Task: estimate the r²SCAN+U result for MgMnV(PO4)2F2 [P-1].
Answer: volumetric mass density 3.34 g/cm3 and energy above the convex hull of competing phases 50 meV per atom

Task: estimate the r2SCAN result for Mg2MnAl3 [Ama2].
Answer: shear modulus G 51 GPa and modulus of elasticity 122 GPa

Q: What does r2SCAN give for Sc2NiCu [P4/mmm]?
A: The ΔE_f is -0.37 eV atom⁻¹.

Task: estimate the r2SCAN result for ZrTi2Co [Cmcm].
Answer: average volume per atom 16.9 Å3/atom